Simulation summary

| compound | theory | remark | valence offset (film less substrate) [eV] | conduction offset (film less substrate) [eV] |
|---|---|---|---|---|
| cubic LiF(100)/cubic KBr(100) junction | r2SCAN+rVV10 with HSE06 band edges | - | -2.75 | 3.58 |
| orthorhombic CaBr2(100)/monoclinic SrGeO3(10-1) junction | r2SCAN+rVV10 with HSE06 band edges | - | 0.563 | 1.18 |
| cubic BaO(100)/cubic ZnS(100) junction | r2SCAN+rVV10 with HSE06 band edges | - | -0.286 | -0.463 |
| P4/nmm NdSF(001) on P-3m1 CaI2(0001) | r2SCAN+rVV10 with HSE06 band edges | 4f levels left out | 0.254 | -1.97 |
| Pnma LaScO3(001) on P-4m2 InGaAs2(112) [zincblende (110)] | r2SCAN+rVV10 with HSE06 band edges | - | -3.13 | 2.15 |
| F-43m GaN(100) on I23 Bi12SiO20(100) | r2SCAN+rVV10 with HSE06 band edges | - | 0.165 | -0.201 |
| Fm-3m NiO(100) on I4/mcm SrS2(112) | r2SCAN+rVV10 with HSE06 band edges | - | -1.23 | 1.02 |
| orthorhombic InS(101)/6H SiC(0001)A junction, lattice match 2 | r2SCAN+rVV10 with HSE06 band edges | - | -0.0386 | -1.07 |
| tetragonal AlGaAs2(100) [zincblende (110)]/tetragonal BiOBr(001) junction, lattice match 2 | r2SCAN+rVV10 with HSE06 band edges | - | 2.73 | 1.68 |
| I41/amd NbBO4(100) on P-3m1 HfSe2(0001) | r2SCAN+rVV10 with HSE06 band edges | - | -2.86 | 0.442 |
| tetragonal ThCl4(001)/cubic BaSnO3(100) junction, lattice match 2 | r2SCAN+rVV10 with HSE06 band edges | - | -0.422 | 2.07 |
| tetragonal Cu2ZnGeSe4(001)/orthorhombic InVO4(011) junction | r2SCAN+rVV10 with HSE06 band edges | - | 3.43 | -0.422 |
| monoclinic GdTaO4(11-1)/monoclinic HfO2(11-1) junction | r2SCAN+rVV10 with HSE06 band edges | 4f levels left out | -0.523 | -0.585 |
| monoclinic GdTaO4(001)/cubic Cu3VSe4(110) junction | r2SCAN+rVV10 with HSE06 band edges | 4f levels left out | -3.31 | 0.596 |
| C2/c Ta2O5(110) on Fm-3m KBr(100) | r2SCAN+rVV10 with HSE06 band edges | - | -0.0383 | -0.868 |
| orthorhombic SnWO4(010)/tetragonal SnO2(101) junction | r2SCAN+rVV10 with HSE06 band edges | - | 2.66 | 1.59 |
| hexagonal InN(11-20)/tetragonal CuGaSe2(101) junction | r2SCAN+rVV10 with HSE06 band edges | - | -0.844 | -1.52 |
| tetragonal Mg2NF(101)/orthorhombic OsAs2(010) junction, lattice match 2 | r2SCAN+rVV10 with HSE06 band edges | - | -0.784 | 1.63 |
| cubic Cu3VS4(110)/monoclinic InNbO4(010) junction, lattice match 2 | r2SCAN+rVV10 with HSE06 band edges | - | 2.58 | -0.283 |
| rhombohedral AgInO2(01-12)/SiC(110) (F-43m) junction | r2SCAN+rVV10 with HSE06 band edges | - | -0.310 | -0.917 |
| hexagonal K3Sb(0001)/cubic Si(111) junction, lattice match 4 | r2SCAN+rVV10 with HSE06 band edges | - | 0.205 | -0.0418 |
| orthorhombic BaZnF4(110)/tetragonal CuInS2(110) junction, lattice match 2 | r2SCAN+rVV10 with HSE06 band edges | - | -3.68 | 2.30 |
| P212121 Ag2SiO3(001) on Fd-3m Si(110) | r2SCAN+rVV10 with HSE06 band edges | - | -0.980 | -0.0764 |
| rhombohedral MgCN2(11-20)/rhombohedral RbSmS2(11-20) junction, lattice match 2 | r2SCAN+rVV10 with HSE06 band edges | 4f levels left out | -0.404 | 1.53 |